First-principles data

We ran r²SCAN+rVV10 on C₁₃H₁₅Cl₂NO₂ [#2] and found that its mass per unit volume is 1.46 g/cm³.